Simulation summary

* VOF3 (space group Cmcm): r2SCAN+U+rVV10 theoretical band gap 3.46 eV
* Ge2TeSe (space group R3m): r2SCAN+rVV10 theoretical band gap 0.59 eV
* Rb4Pd (space group P-3m1): r²SCAN theoretical band gap 0.00 eV
* AlGe2Te (space group P-3m1): HSE06 theoretical band gap 1.19 eV
* K3SbSe3 (space group P213): HSE06 theoretical band gap 3.10 eV
* Cu2Nb4O11 (space group P21): r2SCAN+U theoretical band gap 1.51 eV
* CoAu2AlO4 (space group P2/m): HSE06 theoretical band gap 1.33 eV
* CdAl2O4 (space group R-3): r²SCAN theoretical band gap 3.35 eV
* BeAl2GeN4 (space group I-4): DD-RSH-CAM with spin-orbit coupling theoretical band gap 5.32 eV
* CdZn2MoN4 (space group Pmn21): r²SCAN theoretical band gap 2.31 eV
* Lu10Bi2Pt2Sn7Ge3O42 (space group P-3m1): HSE06 theoretical band gap 4.54 eV
* LaGeTaO6 (space group P312): r²SCAN theoretical band gap 4.00 eV